Fr2 H6 Pd1 (space group Fm-3m); PBEsol; elastic constant C44: 5.07 GPa; Poisson's ratio (Hill average): 0.327; longitudinal speed of sound in a polycrystal: 1.986 km/s; transverse speed of sound in a polycrystal: 1.007 km/s; elastic Debye temperature: 122.9 K
Ag1 Cu8 In3 (space group Cm), V<sub>In</sub><sup>0</sup> (next to 3 Ag, 12 Cu and 1 In), 36-atom cell, from the pure elements; LDA (remark: doubtful: it includes the strain energy of another functional's geometry); defect formation energy: 1.99 eV
Te6 Zr5 (space group P-3m1), Sb<sub>Zr</sub> (site 1 of 4), 1 in 15; PBEsol; substitution energy: 3.33 eV
O7 Ta1 Y3 (space group Cmcm), Sr<sub>Y</sub> (8-fold site), 1 in 12; PBEsol (remark: doubtful: the moment doesn't fit the electron count, so bands are partly filled on this k-mesh); net spin moment of the cell: 0.689 μB; largest spin moment on one atom: 0.117 μB